Simulation summary

## otherwise hydrogen-covered (000-1) face of 4H-SiC with bilayer steps, reaction CH3Cl(g) → CH3* + Cl* (dissociative adsorption; CH3 goes to the C atom and Cl to the Si atom) at an atom of a step's edge and a top atom bonded to it (bare Si and bare C), 2.62 nm² cell
transition-state theory on RPBE//r2SCAN+rVV10 results
remark: r2SCAN+rVV10 missed its lab check on barriers
log10 of the reaction rate per free site in s⁻¹ from the gas at 1 Torr and 1100 °C: 0.2
log10 of the reaction rate per free site in s⁻¹ from the gas at 1 Torr and 1350 °C: 0.8
log10 of the reaction rate per free site in s⁻¹ from the gas at 1 Torr and 1600 °C: 1.3

## hydroxylated (101) surface of α-cristobalite SiO2, 4.9 OH nm⁻², all single silanols, reaction O-SiMe3* + OH → O-SiMe2(OH)* + Me (ligand's substitution by a radical; following O-H* + SiMe3(NMe2) → O-SiMe3* + HNMe2; the grafted Si is bonded to one O of the surface), 1.63 nm² cell
transition-state theory on rev-vdW-DF2//r2SCAN+rVV10 results
remark: not checked against measurements; a barrierless path may exist; other bonds change too
log10 of the reaction rate per free site in s⁻¹ from the gas at 1 Torr and 100 °C: 4.3
log10 of the reaction rate per free site in s⁻¹ from the gas at 1 Torr and 200 °C: 3.9
log10 of the reaction rate per free site in s⁻¹ from the gas at 1 Torr and 300 °C: 3.7
log10 of the reaction rate per free site in s⁻¹ from the gas at 1 Torr and 400 °C: 3.6